La on Hf's site in HfO2 (space group Pca21) (net spin 2 μB at charge +1 and 1 μB at charge 0, in a metastable form at charge 0) was studied in HISS (remark: the same atoms are lower as another defect; such values missed their lab check), where its spectral width of the emission at T = 0 K (e⁻ capture, initial q = +1) equals 0.66 eV.